Simulation summary

Calculations on Y6AuP2Se3 in No. 12 with r2SCAN yield an ε2 at 0.5 eV excluding the intraband (Drude) term of 44, an ε2 at 0.75 eV excluding the intraband (Drude) term of 33, an ε2 at 1 eV excluding the intraband (Drude) term of 22, an ε2 at 1.25 eV excluding the intraband (Drude) term of 14, an ε2 at 1.5 eV excluding the intraband (Drude) term of 8.1 and an ε2 at 2 eV excluding the intraband (Drude) term of 4.9.
With r2SCAN, we obtain for PdAu2Bi in No. 123 an ε2 at 3 eV excluding the intraband (Drude) term of 16 and an ε2 at 5 eV excluding the intraband (Drude) term of 6.1.
Calculations on Ti2ReZn in No. 123 with r2SCAN yield an ε2 at 3 eV excluding the intraband (Drude) term of 26 and an ε2 at 5 eV excluding the intraband (Drude) term of 13.
Calculations on BaCu4Sb2 in No. 166 with r2SCAN yield an ε2 at 0.5 eV excluding the intraband (Drude) term of 17, an ε2 at 0.75 eV excluding the intraband (Drude) term of 11, an ε2 at 1 eV excluding the intraband (Drude) term of 9.4, an ε2 at 1.25 eV excluding the intraband (Drude) term of 8.1, an ε2 at 1.5 eV excluding the intraband (Drude) term of 10 and an ε2 at 2 eV excluding the intraband (Drude) term of 16.
With r2SCAN, we obtain for CuAgAuZn2 in No. 63 an ε2 at 0.5 eV excluding the intraband (Drude) term of 115, an ε2 at 0.75 eV excluding the intraband (Drude) term of 50, an ε2 at 1 eV excluding the intraband (Drude) term of 33, an ε2 at 1.25 eV excluding the intraband (Drude) term of 14, an ε2 at 1.5 eV excluding the intraband (Drude) term of 8.2 and an ε2 at 2 eV excluding the intraband (Drude) term of 6.7.
With r2SCAN+rVV10, we obtain for ScPTe in No. 25 an ε2 at 3 eV excluding the intraband (Drude) term of 11 and an ε2 at 5 eV excluding the intraband (Drude) term of 8.4.
Calculations on CaMgAg2 in No. 123 with r2SCAN yield an ε2 at 3 eV excluding the intraband (Drude) term of 2.9 and an ε2 at 5 eV excluding the intraband (Drude) term of 2.7.
Calculations on Fe2MnGa in No. 139 with r2SCAN yield an ε2 at 0.5 eV excluding the intraband (Drude) term of 41, an ε2 at 0.75 eV excluding the intraband (Drude) term of 38, an ε2 at 1 eV excluding the intraband (Drude) term of 25, an ε2 at 1.25 eV excluding the intraband (Drude) term of 22, an ε2 at 1.5 eV excluding the intraband (Drude) term of 21 and an ε2 at 2 eV excluding the intraband (Drude) term of 15.
Calculations on Y8CAs4S3 in R-3m with r2SCAN yield an ε2 at 0.5 eV excluding the intraband (Drude) term of 5.4, an ε2 at 0.75 eV excluding the intraband (Drude) term of 3.8, an ε2 at 1 eV excluding the intraband (Drude) term of 1.3, an ε2 at 1.25 eV excluding the intraband (Drude) term of 2.2, an ε2 at 1.5 eV excluding the intraband (Drude) term of 5.7 and an ε2 at 2 eV excluding the intraband (Drude) term of 5.7.
With r2SCAN, we obtain for BaLaPd4In2 in No. 187 an ε2 at 0.5 eV excluding the intraband (Drude) term of 87, an ε2 at 0.75 eV excluding the intraband (Drude) term of 37, an ε2 at 1 eV excluding the intraband (Drude) term of 15, an ε2 at 1.25 eV excluding the intraband (Drude) term of 11, an ε2 at 1.5 eV excluding the intraband (Drude) term of 8.7 and an ε2 at 2 eV excluding the intraband (Drude) term of 7.7.
Calculations on Ca8NiCu2 in No. 12 with r2SCAN+rVV10 yield an ε2 at 0.5 eV excluding the intraband (Drude) term of 88, an ε2 at 0.75 eV excluding the intraband (Drude) term of 50, an ε2 at 1 eV excluding the intraband (Drude) term of 28, an ε2 at 1.25 eV excluding the intraband (Drude) term of 18, an ε2 at 1.5 eV excluding the intraband (Drude) term of 11 and an ε2 at 2 eV excluding the intraband (Drude) term of 6.4.
Calculations on Rh2AuGa2 in No. 127 with r2SCAN yield an ε2 at 3 eV excluding the intraband (Drude) term of 9.0 and an ε2 at 5 eV excluding the intraband (Drude) term of 7.2.
With r2SCAN, we obtain for Ca5Mg2Al in No. 55 an ε2 at 3 eV excluding the intraband (Drude) term of 3.8 and an ε2 at 5 eV excluding the intraband (Drude) term of 2.8.
Calculations on SrIr2Ge2 in No. 139 with r2SCAN yield an ε2 at 0.5 eV excluding the intraband (Drude) term of 12, an ε2 at 0.75 eV excluding the intraband (Drude) term of 11, an ε2 at 1 eV excluding the intraband (Drude) term of 14, an ε2 at 1.25 eV excluding the intraband (Drude) term of 17, an ε2 at 1.5 eV excluding the intraband (Drude) term of 16 and an ε2 at 2 eV excluding the intraband (Drude) term of 13.
Calculations on Ba3Zn2In2Ge4 in No. 164 with r2SCAN yield an ε2 at 3 eV excluding the intraband (Drude) term of 15 and an ε2 at 5 eV excluding the intraband (Drude) term of 6.1.
Calculations on BaAuAl2Si in No. 107 with r2SCAN yield an ε2 at 0.5 eV excluding the intraband (Drude) term of 58, an ε2 at 0.75 eV excluding the intraband (Drude) term of 46, an ε2 at 1 eV excluding the intraband (Drude) term of 20, an ε2 at 1.25 eV excluding the intraband (Drude) term of 16, an ε2 at 1.5 eV excluding the intraband (Drude) term of 13 and an ε2 at 2 eV excluding the intraband (Drude) term of 21.